First-principles data

crystal & space group & case & functional & remark & top zone-centre optical mode [cm^-1] \\
\hline
ZrSi$_2$C$_3$ & #44 & - & PBEsol & without LO-TO splitting & 791 \\
Zn$_2$Mg$_2$SeTe$_3$ & #160 & ε = +2% along [11$\bar{2}$0], all other strain components zero & HSE06 & without LO-TO splitting & 284 \\
AlBNAs & #160 & - & PBEsol & without LO-TO splitting & 866 \\
Y$_2$Ir$_3$Ga & #166 & - & PBEsol & without LO-TO splitting & 279 \\
Na2GeN2 & I4/mmm & -0.75% biaxial strain in the (100) plane & r2SCAN & without LO-TO splitting & 987 \\
ordered Ge$_{0.625}$Si$_{0.375}$ & #115 & - & r2SCAN & without LO-TO splitting & 475 \\
Cd$_2$Pb$_2$S$_3$Se & #25 & - & PET-MAD-S 1.6 (machine-learned potential) & without LO-TO splitting & 260 \\
ordered InSe$_{2.5}$S$_{0.5}$ & #1 & +2% uniaxial deformation along [001] & rVV10 & without LO-TO splitting & 264 \\